DFT results

| Formula | Space group | Method | Remark | Energy relative to the composition-weighted average of MoO2 and WO2 in their Fm-3m forms [meV/atom] |
|---|---|---|---|---|
| tetragonal ordered Mo0.5W0.5O2 | No. 123 | r2SCAN | doubtful: the cell and its end members may not have kept one structure | -149.9 |